formula & space group & method & Drude plasma frequency [eV] & Fermi velocity v$_F$ (rms) [×10⁵ m/s] & ρ$_0$ × λ [×10⁻¹⁶ Ω m²] & lowest plasma frequency ω$_p$ [eV] & max. plasma freq. [eV] & best-axis ρλ [×10⁻¹⁶ Ω m²] \\
\hline
LaCoC & P2$_1$/c & r2SCAN & 0.76 & 1.50 & 143 & 0.48 & 0.89 & 114 \\